DFT results

compound, space group, system, method, remark, result
"O vacancy with 2 of its neighboring O swapped for 2 N, near the a-HfO₂/a-In₂O₃ interface", -, 2.4 Å into the amorphous In2O3 from interface 1, HSE06, one site in one model; this method missed its lab check, "a_iso (14N, atom with the most spin, q = +3) 25.4 MHz"
single copper adatom on Ru(0001) whose surface layer is a quarter Al, -, -, transition-state theory on RPBE with PBEsol's prefactor, not checked against measurements; the added element's arrangement is assumed, "rate constant k_hop(25 °C) per path, easiest direction 1e+08 s⁻¹; rate constant k_hop(100 °C) per path, easiest direction 7.4e+08 s⁻¹; rate constant k_hop(250 °C) per path, easiest direction 7e+09 s⁻¹; rate constant k_hop(400 °C) per path, easiest direction 2.4e+10 s⁻¹"
free pair of neutral zinc and strontium atoms, -, "lowest electronic state found, spin-unrestricted", scalar-relativistic r²SCAN, -, ⟨S²⟩ at 2 Å 2.01; ⟨S²⟩ at 2.2 Å 2.01; ⟨S²⟩ at 2.4 Å 2.01; ⟨S²⟩ at 2.6 Å 2.01; ⟨S²⟩ at 2.8 Å 0.00; ⟨S²⟩ at 3 Å 0.00
the reaction SiH4* + Cl* → SiH3* + HCl* on Ni/Si-terminated NiSi(010) (axes b < a < c), -, -, rev-vdW-DF2, not checked against measurements; a pose with a barely broken bond is lower, energy of reaction with all species adsorbed separately 1.03 eV
substitutional fluorine impurity (F_O) in amorphous In-Ga-Zn-O of composition In:Ga:Zn = 2:1:1, -, "at an O site originally bonded to Ga at 1.86 Å, Ga at 1.88 Å, Zn at 2.10 Å, In at 2.14 Å", DD-PBE0, a learned potential made the glass; not checked against measurements; one site in one model; includes a lasting rearrangement of the glass, (+/−) defect level below the bottom of the conduction band -1.16 eV
one V atom on free-standing monolayer 1T-PtSe2 with one Se vacancy in the upper face, -, -, r²SCAN+rVV10, not checked against measurements, "E_a for penetration of the sheet from above, from the landing site 2.54 eV; energy barrier for penetration through the sheet from below, measured from the landing site 0.14 eV"
aqueous Si–H oxidation of Si(OH)₃-H with peracetic acid as the oxidant, -, "3 further explicit waters, etchant at 1 mol/L, an alternative to the lowest path found, multistep oxidation", PBE0-D3(BJ)/SMD//B3LYP-D4, this method missed its lab check, Δ‡G at 25 °C (greatest increase from the reactants or any preceding local minimum) 82.0 kJ mol⁻¹
clean W(110), -, "reaction Hf(MeCp)2Me2 → HfC13H15* + H* + H* + CH3* (in which further bonds part too; Hf(MeCp)2Me2 = dimethylbis(methylcyclopentadienyl)hafnium), 1.13 nm² cell, gas at 10 Pa", transition-state theory on r²SCAN+rVV10, this method missed its lab check on sticking probabilities; a higher saddle may lie on the way; crowded by its periodic images; other bonds change too; with estimated vibrations, log10 of the back-reaction rate constant in s⁻¹ at 250 °C -13.5; decadic logarithm of the reaction probability per incident molecule at 250 °C 0.0
TiAl₃, "I4/mmm, #139", "W substitutional on Al (W_Al), the lowest of the inequivalent sites", PBEsol on r²SCAN geometries, not checked against measurements, heat of solution of tungsten (references: bulk W and bulk Al) 1.27 eV
the gas-phase dissociative electron attachment e⁻ + HfCpCl3 → HfCpCl2 + Cl⁻, -, -, PBE0-D3(BJ)//ωB97X-D3(BJ), not checked against measurements, thermochemical threshold at 0 K 1.47 eV
an O vacancy in amorphous In-Ga-Zn oxide (In:Ga:Zn = 3:1:2), -, 168-atom sample no. 7, r2SCAN, a learned potential made the glass; not checked against measurements; the RPA puts such levels lower in energy, E_C − ε(+2/0) with each charge state at its lowest-energy site -0.76 eV
V_N near the SiO₂/Si₃N₄ interface, -, "1.1 Å into the amorphous Si3N4 from interface 2, at a site bonded to 3 Si", r2SCAN, one site in one model; shallow levels aren't counted; the defect moves or rebonds away from this site, lowest-formation-energy charge state with the Fermi level at the valence band edge of amorphous Si₃N₄ 1 e; equilibrium charge state at E_F = E_C in a-Si₃N₄ -1 e
hexagonal La₂O₃, "P3̄m1, #164", "N-vacancy pair (N_O–V_La), charge +1, spin 1/2, on the O site with 4 La at a mean 2.39 Å, about C1 symmetry, nucleus: La with 7 O at 2.35 to 2.61 Å and 1 N at 2.96 Å, 2.96 Å from the atom with the most spin", HSE06, the isotropic part lacks core polarization, isotropic hyperfine constant a_iso of ¹³⁹La 25.4 MHz; anisotropic ¹³⁹La hyperfine coupling constant b (A∥ = a + 2b) 1.71 MHz
amorphous form of InGaZnO₄, -, "O atom (bonded to 1 In, 1 Ga and 1 Zn at 1.84 to 2.13 Å) (the higher in coupling of 2 such), defect-free, quenched sample 5", r2SCAN, such values missed their lab check; a learned potential made the glass, ¹⁷O quadrupole coupling constant (C_Q) 3.95 MHz; quadrupolar asymmetry parameter η_Q 0.55
interstitial O in a non-crystalline In-Ga-Zn mixed oxide (In:Ga:Zn = 1:4:1 by moles of metal), -, "charge 0, as a peroxide ion, with O bonded to Ga at 1.92 Å, Ga at 1.95 Å, and O bonded to Ga at 2.03 Å, Zn at 2.06 Å", r2SCAN, a learned potential made the glass, d_O–O 1.474 Å; highest harmonic wavenumber of the defect with the host atoms frozen 884 cm^-1; mean Bader charge on those oxygen atoms -0.71 e
the gas-phase reaction BH2(SMe) → BH + MeSH, -, -, transition-state theory on ωB97M(2)//PBE0-D3(BJ), not checked against measurements; the saddle lies below the separated products; the program warned about an electronic state, log10 of the high-pressure-limit rate constant in s⁻¹ at 200 °C -33.3; log10 of the high-pressure-limit rate constant in s⁻¹ at 300 °C -25.1; log10 of the high-pressure-limit rate constant in s⁻¹ at 400 °C -19.3